## CdAu₃ in Fm3̄m, no. 225
DFT (PBEsol) results
density of states within about 0.2 eV of the Fermi energy: 0.274 states/eV per atom